Computed values

| formula | space group | system | method | remark | surface formation energy [J m⁻²] |
|---|---|---|---|---|---|
| palladium boride Pd<sub>2</sub>B | Pnnm | (010) surface, 12.7 Å film | r2SCAN+SOC | doubtful: it includes the strain energy of another functional's geometry | 1.71 |
| intermetallic TiNiAl<sub>2</sub> | P3m1 | (11-20) surface, 7.0 Å film | DFT (r2SCAN) | - | 1.33 |
| intermetallic IrCo<sub>2</sub> | C2/m | (001) surface, 5.8 Å film | GAM | - | 2.36 |
| YHf5N6 | C2/m | (010) surface, 14.5 Å film | hybrid DFT (HSE06) | doubtful: it includes the strain energy of another functional's geometry | 3.18 |
| HfZr2Ti2N5 | Immm | (001) surface, 15.6 Å film | DFT (r2SCAN) | - | 2.77 |
| Mn4AlC2As | P-6m2 | (11-20) surface, 7.3 Å film | DFT (r2SCAN) | doubtful | 1.60 |
| titanium ruthenium cobalt germanide TiRuCoGe | F-43m | (110) surface, 4.2 Å film | PET-OMat-S (machine-learned potential) | - | 1.66 |
| intermetallic Hf<sub>2</sub>CrRh | P4/mmm | (110) surface, 6.8 Å film | DFT (r2SCAN) | - | 1.90 |
| manganese iron germanide MnFeGe | Pmmn | (010) surface, 3.8 Å film | hybrid DFT (HSE06) | doubtful: it includes the strain energy of another functional's geometry | 1.30 |
| intermetallic SrMgAu<sub>5</sub> | I-4m2 | (100) surface, 14.3 Å film | vdW-DF-cx | doubtful: it includes the strain energy of another functional's geometry | 1.17 |
| nickel silver silicide Ni<sub>2</sub>AgSi | P4/mmm | (110) surface, 9.7 Å film | rev-vdW-DF2 | doubtful: it includes the strain energy of another functional's geometry | 1.49 |
| Ir4Rh | R-3m | (10-11) surface, 9.3 Å film | mBEEF | doubtful: it includes the strain energy of another functional's geometry | 3.05 |
| intermetallic AuCu<sub>3</sub> | Pmmm | (110) surface, 4.3 Å film | DFT (r2SCAN) | - | 1.28 |
| tantalum vanadium carbide Ta<sub>2</sub>V<sub>2</sub>C<sub>3</sub> | C2/m | (001) surface, 14.9 Å film | OFR2 | doubtful: it includes the strain energy of another functional's geometry | 2.41 |
| Hf<sub>2</sub>N<sub>2</sub>Se | Immm | (100) surface, 5.3 Å film | SevenNet-l3i5 (machine-learned potential) | - | 1.54 |
| AuSn5Sb4 | I4/mmm | (100) surface, 4.2 Å film | DFT (PBEsol) | - | 0.40 |
| CdAg<sub>2</sub>SiS<sub>2</sub>Se<sub>2</sub> | Fmm2 | (110) surface, 8.5 Å film | PET-OMAD-S (machine-learned potential) | - | 0.66 |
| Al<sub>2</sub>SbBi | I-42d | (110) surface, 4.4 Å film | hybrid DFT (HSE06) | - | 0.44 |
| HgZn2Te3 | Cc | (010) surface, 19.8 Å film | PBEsol+D3(BJ) | doubtful: it includes the strain energy of another functional's geometry | 0.52 |
| iridium germanide IrGe<sub>2</sub> | Fm-3m | (110) surface, 16.7 Å film | DFT (PBEsol) | - | 1.22 |
| hexagonal GOS | P-3m1 | (10-11) surface, 5.9 Å film | DFT (r2SCAN) | - | 1.68 |
| iridium diphosphide (IrP<sub>2</sub>) | P2<sub>1</sub>/c | (010) surface, 8.7 Å film | HISS | doubtful: it includes the strain energy of another functional's geometry | 2.12 |
| intermetallic Rh<sub>3</sub>Ni | Pmmm | (110) surface, 6.5 Å film | HSEsol | doubtful: it includes the strain energy of another functional's geometry | 1.54 |
| tantalum vanadium nitride TaV<sub>2</sub>N | C2/m | (001) surface, 8.4 Å film | DFT (r2SCAN) | doubtful | 3.47 |
| CaHgBr2 | R-3m | (11-20) surface, 4.1 Å film | DFT (PBEsol) | - | 0.17 |
| InGa3N2Sb2 | Cm | (010) surface, 5.7 Å film | r2SCAN+SOC | doubtful: it includes the strain energy of another functional's geometry | 0.46 |
| OsCs<sub>2</sub>Cl<sub>5</sub>Br | I4mm | (100) surface, 10.9 Å film | DFT (PBEsol) | - | 0.11 |
| InGaAl₂P₄ | #121 | (100) face, film thickness 8.4 Å | optB88-vdW | doubtful: it includes the strain energy of another functional's geometry | 1.21 |
| intermetallic Fe<sub>2</sub>CoPd<sub>3</sub> | P4/mmm | (110) surface, 11.2 Å film | DFT (PBEsol) | - | 2.18 |
| Ti2Ru | Cmcm | (010) surface, 19.8 Å film | vdW-DF-cx | doubtful: it includes the strain energy of another functional's geometry | 2.74 |
| lead tin sulfide PbSnS<sub>2</sub> | P-3m1 | (10-10) surface, 11.9 Å film | PET-OMat-S (machine-learned potential) | doubtful: the cells may differ in a second way, such as a distortion that only some of them made, so their differences needn't come from the stated change | 0.27 |
| In<sub>2</sub>MgPo<sub>4</sub> | I-42m | (101) surface, 11.4 Å film | r2SCAN+D3(BJ)-ATM | doubtful: it includes the strain energy of another functional's geometry | 0.41 |